## MnCo2Ga3 (P4/mmm, No. 123)
MACE-MPA-0 (machine-learned potential) results
G_VRH: 59.79 GPa
VRH Young's modulus: 155.3 GPa
elastic tensor component C11: 202.7 GPa
elastic tensor component C12: 93.15 GPa
elastic tensor component C13: 110.4 GPa
elastic tensor component C33: 138.7 GPa

## Al3InS4F4 (P3m1, No. 156)
SevenNet-0+D3(BJ) (machine-learned potential) results
G_VRH: 11.23 GPa
VRH Young's modulus: 29.57 GPa
elastic tensor component C11: 63.64 GPa
elastic tensor component C12: 27.82 GPa
elastic tensor component C13: 11.39 GPa
elastic tensor component C33: 32.92 GPa

## Ti5Mo4Ni (P4/mmm)
EAM (force field) results
G_VRH: 75.08 GPa
VRH Young's modulus: 194.9 GPa
elastic tensor component C11: 242.1 GPa
elastic tensor component C12: 125.9 GPa
elastic tensor component C13: 125.6 GPa
elastic tensor component C33: 214.0 GPa

## KGaGeO4 (C2, No. 5)
MACE-MPA-0 (machine-learned potential) results
G_VRH: 22.83 GPa
VRH Young's modulus: 59.09 GPa
maximum zone-centre vibrational frequency of the computational cell: 829.5 cm-1
E_rel (reference: I-4 ordering, 100% unlike pairs): 26.18 meV/atom
Poisson's ratio (Hill): 0.294
longitudinal wave speed cL in a polycrystal: 4.795 km s⁻¹

## Zr3CuAs (Cmcm)
PET-MAD-S 1.6 (machine-learned potential) results
G_VRH: 34.53 GPa
VRH Young's modulus: 93.37 GPa
Poisson's ratio (Hill): 0.352
longitudinal wave speed cL in a polycrystal: 4.755 km s⁻¹
polycrystalline shear wave velocity: 2.272 km s⁻¹
Debye temperature from elastic constants: 278.1 K

## MgCePt2P2 (P-3m1)
PET-OMat-S (machine-learned potential) results
G_VRH: 26.58 GPa
VRH Young's modulus: 73.48 GPa
elastic tensor component C11: 211.1 GPa
elastic tensor component C12: 125.1 GPa
elastic tensor component C13: 68.42 GPa
elastic tensor component C33: 99.25 GPa

## Co6PtNi (C2/m, No. 12)
PET-OMat-S (machine-learned potential) results
G_VRH: 88.39 GPa
VRH Young's modulus: 224.9 GPa
Poisson's ratio (Hill): 0.272
longitudinal wave speed cL in a polycrystal: 5.081 km s⁻¹
polycrystalline shear wave velocity: 2.843 km s⁻¹
Debye temperature from elastic constants: 417.1 K

## Pb2Ta2O7 (lead pyrotantalate) (Fd-3m, No. 227), on the lattice of Ca2Ta2O7
DFT (r2SCAN) results
G_VRH: 98.68 GPa
VRH Young's modulus: 259.3 GPa
elastic tensor component C11: 334.3 GPa
elastic tensor component C12: 181.0 GPa
elastic tensor component C44: 116.8 GPa